## ZrTiO4 (P2/c)
the RPA on two polymorphs (on r2SCAN's orbitals) results
energy above the other structure by the RPA: 64 meV per atom

## CaSc₂O₄ (Fd3̄m)
the RPA on two polymorphs (on r2SCAN's orbitals) results
energy above the other structure by the RPA: 31 meV per atom

## TlVO₃ (P2₁/m)
the RPA on two polymorphs (on r2SCAN's orbitals) results
energy above the other structure by the RPA: 14 meV per atom

## alpha-NaAlO₂
the RPA on two polymorphs (on r2SCAN's orbitals) results
energy above the other structure by the RPA: 21 meV per atom